{"formula": "Mg₂Cd₄Se₃Te₃", "sg": "P3m1", "xc": "PBEsol", "effective mass of electrons [m_0]": 0.09}
{"formula": "In₂SeS", "sg": "R3m", "xc": "PBE+D3(BJ)", "effective mass of electrons [m_0]": 0.11}